{"formula": "Zn3S2Se", "sg": "C222", "xc": "GLLB-SC", "calculated band gap [eV]": 1.88}